First-principles data

We ran r²SCAN+rVV10 on a single Co adatom on the Ta_0.75Pb_0.25 top layer of Ta(110) (remark: the adatom is metastable, as it's lower once it enters or rearranges the surface; functionals disagree on its spin; the added element's arrangement is assumed) and found that its d(ad–Ta), shortest, most stable site is 2.45 Å, its adsorption height at the most stable site, measured from the clean surface's topmost atom is 1.04 Å, its Bader charge q in the most favorable site is -0.54 e and its magnitude of the Hirshfeld atomic spin population N↑ − N↓ of the adatom at the minimum-energy site is 1.56 μ_B.